First-principles data

FeCo3Si2 in C2/m was studied in PBEsol+SOC, where its net magnetic moment equals 0.69 μB per atom.